crystal	space group	theory	remark	energy of mixing from ZnCl2 and ZnBr2 in the P42/nmc structure [meV/atom]
orthorhombic ordered ZnBr1.75Cl0.25	#42	rSCAN	doubtful: it includes the strain energy of another functional's geometry	1.432